[r2SCAN+rVV10] a free-standing (0001) film of 7 cation layers cut from wurtzite (P63mc) AlN, 2×2 cell, with 3 × (OH⁻ added on the positive face and H⁺ added on the negative face), doped with 1 Lu for Al per 33 Å² cell, dopants in the middle layers (remark: not checked against measurements): average change in bond vectors upon doping, cation layer 7 counted from the polarization-positive face = 0.01 Å